First-principles data

r²SCAN+U with independent particles and r²SCAN+U's gap, at 589 nm run on CrBaCsF6 (P6_3mc), gap: own, wavelength: 589, thickness: 500 finished: refractive index at 589 nm = 1.63, birefringence at 589 nm = 0.012